Simulation summary

| Formula | System | Method | Remark | Result |
|---|---|---|---|---|
| ZrO2:Y (Pca2₁, 6.25% cation-site substitution, 1.56% of O sites vacant for charge balance) | biaxially strained (+2%) (111) film, one Zr30Y2O63 special quasi-random supercell, monodomain state, direction 1 the long axis and direction 3 the polar axis, with P measured from fluorite | DFT-r2SCAN | not checked against measurements | out-of-plane d33,f of a substrate-clamped film 1.05 pm/V |
| polar orthorhombic (Pca21) ZrO2 | (011) film at +3% biaxial strain, single domain, axis 1 the long one and 3 along the polarization as counted from fluorite | DFT-PBEsol | not checked against measurements | out-of-plane d33,f of a substrate-clamped film -3.79 pm/V |
| Ca-Hf co-doped wurtzite AlN with 8.33% Ca and 8.33% Hf on the cation sites | (0001) film, +3% epitaxial strain, one Al40Ca4Hf4N48 SQS supercell, single-domain state | r2SCAN+rVV10 | this method missed its lab check | out-of-plane d33,f of a substrate-clamped film 11.54 pm/V |
| hexagonal wurtzite GaN | (0001) film, +3% biaxial strain, single-domain | DFT-PBEsol | not checked against measurements | out-of-plane d33,f of a substrate-clamped film 3.39 pm/V |
| wurtzite AlN doped with Zr (6.25% of cation sites), charge-compensated by cation vacancies (2.08% of cation sites) | (0001) film, 0% epitaxial strain, one Al44Zr3N48 SQS supercell, single-domain state | DFT (LDA) | the same calculation in r2SCAN+rVV10 missed its lab check | out-of-plane d33,f of a substrate-clamped film 7.37 pm/V |
| wurtzite AlN containing 8.33 at.% lanthanum relative to total cations | (0001) film, -3% epitaxial strain, one Al44La4N48 SQS supercell, single-domain state | DFT-r2SCAN | the same calculation in r2SCAN+rVV10 missed its lab check | out-of-plane d33,f of a substrate-clamped film 2.44 pm/V |
| Ce-substituted Pca2₁ HfO2, 6.25% of cation sites | biaxially strained (-2%) (001) film, one Hf30Ce2O64 special quasi-random supercell, monodomain state, direction 1 the long axis and direction 3 the polar axis, with P measured from fluorite | DFT-PBEsol | not checked against measurements | out-of-plane d33,f of a substrate-clamped film -2.05 pm/V |
| HfO2:Mg (Pca2₁, 9.38% cation-site substitution, 4.69% of O sites vacant for charge balance) | mechanically free, single Hf29Mg3O61 SQS, monodomain, long axis as 1, polarization as 3, sign of P taken from the fluorite reference | DFT-PBEsol | not checked against measurements; functionals disagree widely | d33,f of a substrate-clamped film along the c axis -2.30 pm/V |